| Formula | Symmetry | Method | Bulk modulus [GPa] |
|---|---|---|---|
| PdAl2 | Fm-3m | PBEsol | 120 |